[HSE06] wurtzite aluminum nitride (space group P63mc), defect pair of Sc on the Al site and Li on the Al site, charge +1, spin 3/2, about Cs symmetry, nucleus: Al with 4 N at 1.87 to 1.89 Å, 3.81 Å from the atom with the most spin, mean of 2 alike: quadrupole coupling eQVzz/h of ²⁷Al = 3.75 MHz, field-gradient asymmetry η = 0.49, net spin on the atom (in its Voronoi cell) = -0.003 electrons, net s spin on the atom (in its PAW sphere) = -0.003 electrons, net p spin on the atom (in its PAW sphere) = -0.005 electrons, net d spin on the atom (in its PAW sphere) = 0.004 electrons